Computed values

We ran rev-vdW-DF2 on Si/Ti-terminated TiSi(210) with one Ti atom 0.8 Å below the surface replaced by Rh (axes b < c < a) and found that its z(Rh) − z(top atoms of clean surface) is -1.01 Å, its Rh displacement from the ideal lattice site is 0.17 Å, its minimum Rh–Si interatomic distance is 2.35 Å, its AIM atomic charge q_Rh is -0.78 e and its maximal displacement magnitude among host atoms is 0.10 Å.